At the DFT (LDA) level, a (001)-oriented surface of Ba3Ga2Si4 (C2/m, #12) (t_film = 8.8 Å) shows a N(E) within ~0.2 eV of EF of 0.299 states/eV per atom. According to DFT-PBEsol, the (10-10) surface of La6AlSb2 (P-62m) (14.7 Å film) has a N(E) within ~0.2 eV of EF of 1.458 states/eV per atom.